## SrNb10SiO19 in P6_3
r²SCAN shifted to the HSE06 gap results
n_⊥c (λ = 589 nm): 3.25
n (E ∥ c, λ = 589 nm): 2.88